First-principles data

According to RPBE//r2SCAN+rVV10, the removal of one surface atom as AlH(g) on initially clean Al(111) after adsorption of 14.5 H atoms per nm² (0.83 nm² surface cell) (remark: not checked against measurements; a rebuilt layer, which a real surface needn't reach; an upper bound) has a removal energy at the easiest site found, with any ligands taken from the surface of 2.86 eV.
According to rev-vdW-DF2//r2SCAN+rVV10, the removal of one surface atom as SiBr2(g) on Si(100)-p(2×2) + 6.8 Br/nm², adsorbed on the bare buckled-dimer surface (1.18 nm² surface cell) (remark: not checked against measurements; an upper bound) has a removal energy at the easiest site found, with any ligands taken from the surface of 4.81 eV.
According to rev-vdW-DF2//r2SCAN+rVV10, the removal of one surface atom as AlF3(g) on (0001)-oriented AlN with NH2 (θ = 0.75) and NH3 (θ = 0.25) preadsorbed on separate top Al atoms, plus HF adsorbed at an areal density of 8.0 × 10¹⁴ cm⁻² (1.00 nm² surface cell) (remark: not checked against measurements; an upper bound; the polar slab has an unscreened field) has a removal energy at the easiest site found, with any ligands taken from the surface of 6.83 eV.
According to r2SCAN+rVV10, the removal of one surface atom as GeO(g) on dimerized Si0.5Ge0.5(100) (2×1) with one Cl at each end of every dimer, after O adsorption at an areal density of 3.3 atoms per nm² (1.23 nm² surface cell) (remark: not checked against measurements; a rebuilt layer, which a real surface needn't reach; an upper bound; one random arrangement of the alloy) has a removal energy at the easiest site found, with any ligands taken from the surface of 4.86 eV.
According to RPBE//r2SCAN+rVV10, the removal of one surface atom as HfF4(g) on rearranged form of amorphous HfO2 with F, after replacing 2.5 O per nm² by 2 F each (1.20 nm² cell) (remark: not checked against measurements; a rebuilt layer, which a real surface needn't reach; an upper bound; one patch of a glass that a learned potential made; the slab may be too thin) has a removal energy at the easiest site found, with any ligands taken from the surface of 1.15 eV.
According to rev-vdW-DF2//r2SCAN+rVV10, the removal of one surface atom as PtCl(g) on initially clean Pt(111) after adsorption of 7.5 Cl atoms per nm² (0.80 nm² surface cell) (remark: not checked against measurements; an upper bound) has a removal energy at the easiest site found, with any ligands taken from the surface of 5.14 eV.
At the RPBE//r2SCAN+rVV10 level, the removal of one surface atom as Cu(g) on initially bare Cu(110), after adsorbing 1.4 F per nm² (0.72 nm² cell) (remark: not checked against measurements; an upper bound) shows a removal energy at the easiest site found, with any ligands taken from the surface of 3.43 eV.
According to HSE06//r2SCAN+rVV10, the removal of one surface atom as NH3(g) on β-Si3N4(0001) with 4.0 HF/nm² adsorbed on a surface initially bearing 6.0 F/nm² and 6.0 NH/nm² (1.50 nm² surface cell) (remark: not checked against measurements; a rebuilt layer, which a real surface needn't reach; an upper bound) has a removal energy at the easiest site found, with any ligands taken from the surface of 1.10 eV.
At the rev-vdW-DF2//r2SCAN+rVV10 level, the removal of one surface atom as WF5(g) on initially bare W(110), after adsorbing 28.3 F per nm² (0.85 nm² cell) (remark: not checked against measurements; a rebuilt layer, which a real surface needn't reach; an upper bound) shows a removal energy at the easiest site found, with any ligands taken from the surface of 1.89 eV.
At the rev-vdW-DF2//r2SCAN+rVV10 level, the removal of one surface atom as H2O(g) on fluorinated (0001) surface of wurtzite ZnO (initial bridging F coverage 5.6 nm⁻²) at an adsorbed HF coverage of 5.5 nm⁻² (1.08 nm² surface cell) (remark: not checked against measurements; a rebuilt layer, which a real surface needn't reach; an upper bound; the polar slab has an unscreened field) shows a removal energy at the easiest site found, with any ligands taken from the surface of 2.21 eV.
At the r2SCAN+rVV10 level, the removal of one surface atom as CF3(g) on originally adsorbate-free diamond(100) with rows of non-buckled dimers in 2×1 order, with 19.8 F nm⁻² added by adsorption (1.01 nm² surface cell) (remark: not checked against measurements; a rebuilt layer, which a real surface needn't reach; an upper bound; r2SCAN+rVV10's magnetism here may be an artefact; this coverage is unstable against its neighbours, or a lower structure was missed) shows a removal energy at the easiest site found, with any ligands taken from the surface of 1.13 eV.
According to RPBE//r2SCAN+rVV10, the removal of one surface atom as Ni(g) on Cl/NiAl(110) with 1.1 Cl atoms nm⁻² adsorbed on the originally clean surface (0.92 nm² surface cell) (remark: not checked against measurements; an upper bound) has a removal energy at the easiest site found, with any ligands taken from the surface of 4.77 eV.
According to RPBE//r2SCAN+rVV10, the removal of one surface atom as H2O(g) on α-cristobalite SiO2(101) precovered with 4.9 F/nm², with a further 3.7 HF/nm² adsorbed (1.63 nm² surface cell) (remark: not checked against measurements; a rebuilt layer, which a real surface needn't reach; an upper bound) has a removal energy at the easiest site found, with any ligands taken from the surface of -0.07 eV.